DFT results

Pd on Al's site in wurtzite AlN (P63mc) (charge +1, spin 1, about C3v symmetry, nucleus: Al with 4 N at 1.87 to 1.91 Å, 3.02 Å from the atom with the most spin, mean of 3 alike) was studied in DD-PBE0 on HSE06 geometries (remark: the isotropic part lacks core polarization), where its ²⁷Al isotropic hyperfine coupling constant equals -5.00 MHz and its ²⁷Al anisotropic hyperfine constant b (A∥ = a + 2b) equals 0.32 MHz.
Within HSE06 hybrid DFT, La_{Al}-Zr_{Al} in sapphire (Al2O3) (charge 0, spin 1/2, about C3 symmetry, nucleus: Al with 6 O at 1.83 to 2.00 Å, 2.89 Å from the atom with the most spin, mean of 3 alike) (remark: the isotropic part lacks core polarization) is found to have a ²⁷Al isotropic hyperfine coupling constant of 4.37 MHz and a ²⁷Al anisotropic hyperfine constant b (A∥ = a + 2b) of 0.48 MHz.